r2SCAN+U gives LaMn3Cr4O12 (Im-3) a mass density of 5.75 g/cm³ and an energy relative to competing phases of -29 meV per atom. PBE predicts that Fe1 Ru2 Ta1 (Fm-3m) has a mass density of 12.38 g/cm³, an energy relative to competing phases of 2 meV per atom, a cohesive energy of 6.82 eV atom⁻¹ and a D(E_F) of 0.47 per eV per atom. r2SCAN+rVV10 predicts that Al3 Pt1 Sr1 (I4mm) has a mass density of 5.87 g/cm³, an energy relative to competing phases of 50 meV per atom, a cohesive energy of 4.57 eV atom⁻¹ and a D(E_F) of 0.40 per eV per atom. r2SCAN+U gives KNa3FeO5 (P-1) a mass density of 3.19 g/cm³ and an energy relative to competing phases of 107 meV per atom.